DFT results

Zn3ZrY2 (P-3m1), neutral zirconium-on-yttrium antisite defect, 36 atoms/cell / r2SCAN+SOC / average DOS within approximately ±0.4 eV of the Fermi level 0.839 states/eV per atom
Pd6HfCa (P4/mmm) / r2SCAN / average DOS within approximately ±0.4 eV of the Fermi level 0.519 states/eV per atom
Cr2W3N5 (P-6m2), neutral vacant nitrogen site (next to 6 W), 40 atoms/cell / PBEsol / average DOS within approximately ±0.4 eV of the Fermi level 0.620 states/eV per atom
AuTlSe (C2/m), arsenic on the selenium site, substituted fraction x = 1/12 / MVS (remark: doubtful: the average over energy may be far from the value at the Fermi level itself, and can even change the other way) / average DOS within approximately ±0.4 eV of the Fermi level 0.175 states/eV per atom